Calculated properties

Calculations on CH3 adsorbed on Mo(110) precovered with 7.1 CH3 per nm² (1.12 nm² cell) with rev-vdW-DF2 yield a net Bader charge on the adsorbate of -0.49 e, a work function change on adsorption of 0.05 eV and a highest harmonic wavenumber of the adsorbate of 2968 cm-1.